Crystal; Method; Remark; Work of separation [J/m²]
TiSi2 (010) [Cmcm] on a tetragonal Ca4As2O (001) substrate; r2SCAN+rVV10; this method failed a lab check: work of separation; 1.14